{"formula": "an O vacancy holding one H in amorphous In-Ga-Zn oxide (In:Ga:Zn = 5:1:6)", "case": "mean over sites, Fermi level at the conduction band minimum, against ½O2 and ½H2", "xc": "hybrid DFT (HSE06)", "remark": "a learned potential made the glass; not checked against measurements", "energy of formation for charge state +1 [eV]": 2.62}
{"formula": "a-Si₃N₄ slab terminated by NH₂ (4.3 nm⁻²) and NH (4.3 nm⁻²)", "case": "reaction [C2H3O2]* + HfCp(OMe)3 → OMe* + [C2H3O2]Hf(C5H5)(OMe)2 (HfCp(OMe)3 = (cyclopentadienyl)trimethoxohafnium) at a full inhibitor layer of acetic acid (bound by AcOH + NH2* → C2H3O2* + NH3; 4.3 per nm²), A = 1.16 nm², P = 10 Pa", "xc": "transition-state theory on HSE06-D3(BJ)//r2SCAN+rVV10", "remark": "not checked against measurements; a higher saddle may lie on the way; from a constrained structure, not a true saddle; its edge-sharing tetrahedra may be unusually reactive; one patch of a glass that a learned potential made; the by-product is still bonded; the slab has a lower form; with estimated vibrations", "log10 of the site-normalised net rate (s⁻¹) at 150 °C, parallel reactions not considered": -16.4, "log10 of the site-normalised net rate (s⁻¹) at 250 °C, parallel reactions not considered": -14.7, "log10 of the site-normalised net rate (s⁻¹) at 350 °C, parallel reactions not considered": -13.4}
{"formula": "amorphous In-Ga-Zn oxide (In:Ga:Zn = 1:3:6)", "case": "O atom (neighbours Zn at 1.86 Å (which has 4 O), Zn at 1.90 Å (5 O), Zn at 1.92 Å (4 O)), defect-free, quenched sample 1", "xc": "LAK ΔSCF on r2SCAN geometries", "remark": "not checked against measurements; a learned potential made the glass", "core-electron binding energy shift ΔCEBE of O 1s from the O mean in the defect-free film [eV]": -0.92}
{"formula": "SiHI₃ on the Ru/Si-terminated CsCl-type RuSi(110) surface", "xc": "rev-vdW-DF2", "remark": "this method missed its lab check on binding energies", "ΔG_ads (harmonic approximation, 200 °C, 10 Pa) [eV]": 0.22, "ΔG_ads (harmonic approximation, 300 °C, 10 Pa) [eV]": 0.50, "ΔG_ads (harmonic approximation, 400 °C, 10 Pa) [eV]": 0.76}